Calculated properties

crystal	space group	case	theory	remark	result
MoO2Br2 on Si-terminated Mo3Si(110) with 17.7 Mo atoms per nm² preadsorbed	-	1.35 nm² cell	rev-vdW-DF2	this method missed its lab check on clean surfaces; it may split as it lands	adsorption energy (negative if bound) -7.54 eV
clean rutile TiO2(110) slab	-	ordered monolayer of the amine C12H27N (R-NH2 → RNH2*, R = dodecyl), 5.23 molecules per nm², 2 per cell	optB88-vdW on rev-vdW-DF2 geometries	not checked against measurements; sensitive to the slab's thickness; not every molecule is bonded to the surface	reaction energy per molecule (from the uncoated surface and the gas, negative if favourable) -2.39 eV
4H-SiC	P63mc	P on C's site next to vanadium (V, which isn't a vacancy) on Si's site, 4H polytype, charge 0, spin 1, on the quasi-cubic site of C and the quasi-cubic site of Si, about C3v symmetry, nucleus: P with 3 Si at 2.15 to 2.16 Å and 1 V at 2.28 Å, part of the defect, 2.28 Å from the atom with the most spin	r2SCAN on HSE06 geometries	-	net spin on the atom (in its Voronoi cell) 0.031 electrons
fluorinated monoclinic HfO2(-111), with 18.3 F per nm²	-	ligand transfer F* + Htfac → tfac* + HF (tfac = trifluoroacetylacetonate), which hands tfac to a top Hf atom (originally bonded to 5 F and 3 O), 1.31 nm² cell	r2SCAN+rVV10	this method missed its lab check on barriers; the barrier may be largely the molecule's release from another site; the starting site has a lower form; the surface is metastable, as it has a lower form	activation barrier (from the adsorbed state) 1.64 eV; transition-state energy (relative to the separated reactants) 0.53 eV; reverse barrier (from the adsorbed products) 0.06 eV
aqueous cleavage of the Si-O bond of Si(OH)3-OB(OH)3⁻ (a cluster model of borosilicate glass) by water (helped by NH3)	-	3 further explicit waters, etchant at 1 mol/L, associative path	LC-ωPBE-D3(BJ)/SMD//B3LYP-D4	this method missed its lab check	Gibbs energy of the reactant complex relative to the separated reactants (25 °C) 28.9 kJ/mol; Gibbs energy of the first transition state relative to the separated reactants (Si-O forms and H transfer, 25 °C) 64.6 kJ/mol; Gibbs energy of the first intermediate relative to the separated reactants (adduct, 25 °C) 61.6 kJ/mol; Gibbs energy of the second intermediate relative to the separated reactants (adduct, 25 °C) 47.1 kJ/mol; Gibbs energy of the third transition state relative to the separated reactants (Si-O breaks, 25 °C) 55.7 kJ/mol; Gibbs energy of the product complex relative to the separated reactants (25 °C) 19.2 kJ/mol
α-cristobalite SiO2(101) with 4.9 F per nm²	-	Al atom (bonded to O and 2 C, and to O of the surface) of intact adsorbed AlMe2(OiPr), coverage 0.61 per nm²	HSE06 ΔSCF on r2SCAN+rVV10 geometries	its lab check passed, but had no case like this; its calibration, in a metal, may not carry over	core-level Al 2p3/2 binding energy (from the vacuum level of the adsorbate-free surface, calibrated to one measured line) 79.97 eV
zb-ZnO (F-43m) (110) free-standing film of 10 cation layers	-	indexed on a 4.5 × 4.5 × 4.5 Å cell, 2×2 cell, with 3 H2O taken up on each face per 58 Å² cell	r2SCAN+rVV10	not checked against measurements	energy relative to the bulk wurtzite (P63mc) phase and free H2O at 0 K 45.8 meV per cation; energy of the crystal that it was cut from relative to the bulk wurtzite (P63mc) phase 17.1 meV per cation
Zn_Si defect in the topmost plane of the Si-terminated (021) surface of ZrSi2	-	axes c < a < b	RPBE on rescaled rev-vdW-DF2 geometries	the same calculation in rev-vdW-DF2 missed its lab check on pure metals; metastable, as the impurity lies lower away from the site	substitution energy (Zn taken from solid Zn, Si returned to solid Si) 0.48 eV; segregation energy (from the like site 5.6 Å deep, negative if this site is favored) -0.25 eV
bare C54-TiSi2(001)	-	surface Ti atom (bonded to 8 Si, and to F of the adsorbate; level with the adsorbate-free surface's top heavy atom) beside intact adsorbed CH3F, coverage 0.64 per nm²	RPBE ΔSCF on r2SCAN+rVV10 geometries	its lab check passed, but had no case like this; the thin slab distorts; the surface is metastable, as it has a lower form; its calibration, in a metal, may not carry over	core-level Ti 2p3/2 binding energy (from the Fermi level, calibrated to one measured line) 453.97 eV
adsorbate-free α-MoO3(010)	-	ligand transfer O* + POCl3 → O-POCl2* + Cl*, which hands Cl to a top Mo atom (originally bonded to 6 O), 1.29 nm² cell	transition-state theory on ωB97M-V//r2SCAN+rVV10	not checked against measurements; the slab may be too thin	log10 of the rate of crossing the barrier in s⁻¹ (from the gas at 1 Torr, per free site, 150 °C) -23.3; log10 of the rate of crossing the barrier in s⁻¹ (from the gas at 1 Torr, per free site, 250 °C) -18.8; log10 of the rate of crossing the barrier in s⁻¹ (from the gas at 1 Torr, per free site, 350 °C) -15.7; log10 of the rate constant of crossing the barrier in s⁻¹ (from the adsorbed state, 150 °C) -17.5; log10 of the rate constant of crossing the barrier in s⁻¹ (from the adsorbed state, 250 °C) -11.9; log10 of the rate constant of crossing the barrier in s⁻¹ (from the adsorbed state, 350 °C) -8.1
NiSi	Pnma	Ir migration by the vacancy mechanism, on Ni's site, paired with a vacancy of Ni, axes b < a < c	DFT-r2SCAN	not checked against measurements; activation energies built on it missed their lab check	migration barrier (along [100]) 3.06 eV; upper bound on the migration barrier (in all three dimensions) 3.13 eV; top of the highest hop in which the guest moves (above the lowest guest-vacancy pair) 3.06 eV
GaN:Y (P6₃mc) with [Y] = 6.1×10²⁰ cm⁻³ (1.39% of Ga sites)	-	periodic array of neutral dopants, at the undoped r2SCAN lattice, no spin-orbit coupling	LAK on r2SCAN geometries	not checked against measurements	shift of the valence band edge on doping (aligned at the host's cores) -0.020 eV; spectral weight kept by the valence band edge 99 %; share of the valence band edge on Y 0.5 %; shift of the conduction band edge on doping (aligned at the host's cores) 0.026 eV; spectral weight kept by the conduction band edge 98 %; share of the conduction band edge on Y 0.5 %
Hf0.5Zr0.5O2 (polar orthorhombic Pca2₁) doped with Lu on 6.25% of the cation sublattice and charge-balanced by vacancies on 1.56% of O sites	-	clamped to the polar phase's (001) plane at +2% biaxial strain, in its own lowest orientation, one quasi-random Hf15Zr15Lu2O63 cell	r2SCAN+rVV10	-	effective coordination number of O 3.3; mean bond length of O 2.147 Å
Zr-substituted 2H-MoS2 (P63/mmc, 12.5% of the Mo sublattice, 2.3×10²¹ dopants/cm³)	-	bulk layered crystal, periodic array of neutral dopants, at the undoped r2SCAN+rVV10 lattice, no spin-orbit coupling	LAK on r2SCAN+rVV10 geometries	not checked against measurements	dopant scattering potential for holes (rms matrix element times cell volume, between states 1.14 Å⁻¹ apart and 0.90 eV from the band edge) 88 eV Å³
corundum (Al2O3)	-	Ir_{Al}, charge +1, spin 1/2, about C3 symmetry, nucleus: O with 3 Al at 1.88 to 2.07 Å and 1 Ir at 1.99 Å, 1.99 Å from the atom with the most spin, mean of 3 alike	DFT-HSE06	-	principal ¹⁷O hyperfine value (smallest in size) 2.41 MHz; principal ¹⁷O hyperfine value (middle in size) 3.87 MHz; principal ¹⁷O hyperfine value (largest in size) -14.7 MHz; core-polarization part of the isotropic ¹⁷O hyperfine coupling 3.45 MHz
gaseous Htfac	-	name: trifluoroacetylacetone (enol)	G0W0@ωB97X-D3(BJ)//ωB97X-D3(BJ)	not checked against measurements	binding energy of occupied level 22 (counted from the highest, with levels of like energy grouped) 32.4 eV; binding energy of occupied level 23 (counted from the highest, with levels of like energy grouped) 33.8 eV; binding energy of occupied level 24 (counted from the highest, with levels of like energy grouped) 38.4 eV; binding energy of occupied level 25 (counted from the highest, with levels of like energy grouped) 41.1 eV